Calculated properties

PBE predicts that a sheet of Bi4O3Te3 has an electron affinity (EA) of 4.65 eV.
rVV10 predicts that Ge2SbInTe5 (P3m1) has a calculated VBM–CBM gap of 0.16 eV.